Simulation summary

Crystal  Space group  System  Functional  Remark  Result
Zr₂SnC MAX phase  P6₃/mmc  structure optimized with r2SCAN  HSE06 hybrid DFT  -  ⟨v_F⟩ 8.19 ×10⁵ m/s
InGaZnO4  P2/m  vacancy of Ga next to interstitial H, Ga and Zn ordered in rows, charge -2, Cs symmetry, local vibrational mode: the 2nd highest of 3, a bend or wag of H across its bond to O  RPBE at r2SCAN's lattice  -  wave number within the harmonic approximation 948 cm-1
gas-phase reaction AlH(CH3)F → Al(CH3) + HF  -  -  r2SCAN-D4//PBE0-D3(BJ)  the same calculation in ωB97M-V missed its lab check on main-group barriers; the saddle lies below the separated products  ΔH‡ at 298 K for one step 314.9 kJ mol⁻¹
the reactant complex of the gas-phase ligand exchange Ru(CH3)Cp(CO)2 + AlH3 → RuH(CH3)(CO)2 + AlH2Cp  -  singlet  ωB97X-D3(BJ)  -  d(Al–C) for the bond formed by the reaction 3.08 angstrom; Al–C Mayer BO (bond made in the reaction) 0.08
loss of one H atom from adsorbed CH₂C to the Cu(111) surface, leaving CHC* and H*  -  -  RPBE//rev-vdW-DF2  not checked against measurements  ΔE of reaction with adsorbates at infinite separation 0.51 eV
TiF₄ adsorbed on a bare CoSi₂(111) slab with a Si-Co-Si surface trilayer  -  molecular adsorption, coverage 0.91 nm⁻²  r2SCAN+rVV10  -  E_def(surface) 0.19 eV; ΔE_def of the adsorbate 2.95 eV; adsorbate-surface interaction energy relative to the deformed fragments -4.19 eV; nonlocal dispersion component of E_ads -0.35 eV; ΔZPE of adsorption 0.01 eV; highest harmonic ν̃ of the adsorbate 768 cm-1
monoclinic HfO₂  -  Oᵢ–Si_Hf, charge +1, spin 1/2, about C1 symmetry, nucleus: O with 1 O at 1.32 Å, 1 Si at 1.83 Å and 1 Hf at 2.68 Å, part of the defect and with the most spin  PBEsol on HSE06 geometries  the sign means little, as η is near 1  eQV_zz/h at the ¹⁷O nucleus 10.6 MHz
normal-density amorphous SiO₂ generated by bond switching  -  one Ne atom  PBE0-D3(BJ) on r2SCAN+rVV10 geometries  the same calculation in r2SCAN+rVV10 missed its lab check on average over such films; the glass is a bond-switching model; in some cells the top is approximate, as no saddle converged  median permeation activation energy E_P (5 cells, maximum along the most favorable pathway through the glass, measured from the free gas) 0.26 eV; median of E_TS − E_min for diffusion over 5 cells (TS: highest point of the easiest path through the glass, min: lowest-energy site) 0.32 eV
adatom of phosphorus on the (0001)-oriented ruthenium surface  -  P coverage 1.7 atoms/nm², lowest-energy site  RPBE on rescaled rev-vdW-DF2 geometries  the same calculation in rev-vdW-DF2 missed its lab check on pure metals  phosphorus adsorption energy ΔE_ads referenced to PH₃(g) − 3/2 H₂(g) (negative values are exothermic) -1.79 eV
surface reaction CHNH₂_ads → CHNH_ads + H_ads on tetragonal MoSi₂(110) terminated by both Mo and Si atoms  -  -  harmonic transition-state theory on r2SCAN+rVV10//rev-vdW-DF2  the same calculation in rev-vdW-DF2 missed its lab check on barriers  log10 of the forward rate constant in s⁻¹ at 200 °C 3.8; log10 of the forward rate constant in s⁻¹ at 300 °C 5.4; log10 of the forward rate constant in s⁻¹ at 400 °C 6.5; log10(k_rev/s⁻¹) at 300 °C, per site at unit coverages -1.6
OH-terminated a-MoO₃ (4.1 OH/nm²) as a model for molybdenum native oxide  -  reaction C3H9OSi* + H2 → C3H10OSi + H* at a full inhibitor layer of (dimethylamino)trimethylsilane (bound by SiMe3(NMe2) + H* → SiC3H9* + C2H7N; 2.7 per nm²), supercell area of 1.46 nm²  r2SCAN+rVV10  this method missed its lab check on layers' densities and losses; one patch of a glass that a learned potential made  adsorbed-product state energy with respect to the isolated reactants 0.82 eV; net reaction energy with reactants and products at infinite separation 1.48 eV; desorption energy of the gaseous by-product 0.66 eV
S substituting for Ni at the Σ5 (210)[001] symmetric tilt grain boundary in fluorite NiSi2  -  one solute atom per 1.30 nm²  r2SCAN meta-GGA  not checked against measurements; the cut leaves faces that lie above the crystal's plain ones  ΔW_sep per solute atom (Rice-Wang), solute at the most stable site of either fracture surface, negative for embrittlement -2.58 eV; ΔW_sep per unit area with the solute on its preferred fracture surface, at the most stable site -0.32 J m⁻²; ΔE_seg,surf vs substitutional site in bulk NiSi₂, most stable site on either fracture surface, negative if bound -5.40 eV
gas-phase dissociation SiMe(NCO)⁻ → Si(NCO)⁻ + CH3  -  -  ωB97M-V//ωB97X-D3(BJ)  not checked against measurements  ΔE of dissociation at 0 K 2.79 eV
abstraction reaction RhCl₃ + CH₃ → RhCl₂ + CH₃Cl in the gas phase  -  -  transition-state theory with Eckart tunneling on PW6B95-D3(BJ)//ωB97X-D3(BJ)  not checked against measurements; in ωB97M-V at 300 °C it's limited by collisions, so only an upper bound; a ground state's spin is unsure; needs a change of spin, so may be far slower; overstated, as the saddle lies below the reactants  base-10 logarithm of the bimolecular rate constant (cm³ molecule⁻¹ s⁻¹) on the doublet potential energy surface at 100 °C in the high-pressure limit -9.2; base-10 logarithm of the bimolecular rate constant (cm³ molecule⁻¹ s⁻¹) on the doublet potential energy surface at 200 °C in the high-pressure limit -9.2; base-10 logarithm of the bimolecular rate constant (cm³ molecule⁻¹ s⁻¹) on the doublet potential energy surface at 300 °C in the high-pressure limit -9.1; base-10 logarithm of the bimolecular rate constant (cm³ molecule⁻¹ s⁻¹) on the doublet potential energy surface at 400 °C in the high-pressure limit -9.1
gas-phase dissociation PCl2(NHtBu)⁻ (in loosely held pieces) → PCl(NHtBu)⁻ + Cl  -  -  ωB97M-V//ωB97X-D3(BJ)  not checked against measurements  ΔE of dissociation at 0 K 3.29 eV
gas-phase dissociation SnF4(OMe2)⁺ (in loosely held pieces) → SnF3(OMe2) + F⁺  -  -  ωB97M-V//ωB97X-D3(BJ)  not checked against measurements  ΔE of dissociation at 0 K 11.78 eV
β-Si₃N₄  P6₃/m  point defect Irᵢ, net spin moment: 1 μB for charge -2, 0 μB for charge -3, metastable defect configuration for charge -3  HSE06 hybrid DFT  one charge is never the lowest (negative U); such values missed their lab check  reorganization energy in charge state -2, from the optimized geometry of charge state -3 0.68 eV; Huang-Rhys parameter for charge state -2, from the relaxed geometry of charge state -3 9.5; 1D effective phonon energy ħΩ, charge -2, -2/-3 CCD 61 meV; reorganization energy in charge state -3, from the optimized geometry of charge state -2 0.75 eV; Huang-Rhys parameter for charge state -3, from the relaxed geometry of charge state -2 9.7; 1D effective phonon energy ħΩ, charge -3, -2/-3 CCD 67 meV
clean Si(001)-2×1 with rebonded SB steps  -  reaction AsH2C(CH3)3(g) → AsHC(CH3)3* + H* (dissociative adsorption) at two neighbouring rebonded atoms at a step's foot (bare Si and bare Si), 4.73 nm² cell  r2SCAN+rVV10  this method missed its lab check on barriers; a structure isn't fully relaxed; the steps were kept buckled, though a level form with spins is lower in some methods  reverse barrier 1.40 eV
t-phase Hf₀.₅Zr₀.₅O₂ (P42/nmc) with 18.8% Gd (cation-site basis) and 4.69% compensating O vacancies (O-site basis)  -  zero pressure, one Hf₁₃Zr₁₃Gd₆O₆₁ SQS  r2SCAN+rVV10  not checked against measurements; the tetragonal cell is distorted, and is tetragonal only on average; nearer to cubic than to tetragonal  min(a_pc, b_pc, c_pc) 5.141 angstrom; intermediate axis length of the pseudocubic unit cell 5.151 angstrom; largest of the three pseudocubic cell lengths 5.153 angstrom
B4 GaN with 4.17% P occupancy of the anion site  -  unstrained single-domain Ga₄₈P₂N₄₆ supercell  HSE06 hybrid DFT  the same calculation in r2SCAN+rVV10 missed its lab check  piezoelectric charge constant d33 2.5 pm/V; piezoelectric charge constant d31 -1.3 pm/V; piezoelectric charge constant d15 -2.8 pm/V; effective piezoelectric coefficient d33,f of a clamped film along c 1.90 pm/V
the gas-phase ion-pair formation e⁻ + SiO(OH)2 → SiO(OH)⁺ + OH⁻ + e⁻  -  -  ωB97M-V//ωB97X-D3(BJ)  not checked against measurements  0 K thermochemical threshold energy 12.79 eV
SiPh(OMe)3 adsorbed on W(110), with half a layer of O in threefold hollows (2×1)  -  molecular adsorption, coverage 0.59 nm⁻²  r2SCAN+rVV10  -  shortest bond from adsorbate O to surface W 2.43 angstrom; largest change in Si-O bond length on adsorption 0.042 angstrom; largest change in C-O bond length on adsorption 0.035 angstrom
I loss from InI₃⁺ to give InI₂⁺ in the gas phase  -  -  ωB97M-V//ωB97X-D3(BJ)  not checked against measurements  ΔE of dissociation at 0 K 0.64 eV
adatom of Al on free-standing pentagonal monolayer PdSe₂  -  -  r2SCAN+rVV10  depends on the cell's size; not checked against measurements  E_form (neutral, fcc Al reference) -0.07 eV